Calculated properties

When Sb randomly substituted for Al in AlRu (space group #221) (12% of Al sites, equivalent to 6.1 per 100 total lattice sites) is calculated with GGA-PBEsol, the typical nearest-neighbor distance d(Sb–Sb) is 3.86 Å, the typical shortest Sb–Al distance for each Sb atom is 3.01 Å, the typical shortest Sb–Ru distance for each Sb atom is 2.60 Å, the typical nearest-neighbor distance d(Al–Al) is 2.94 Å, the typical shortest Al–Ru distance for each Al atom is 2.57 Å and the typical nearest-neighbor distance d(Ru–Ru) is 2.97 Å.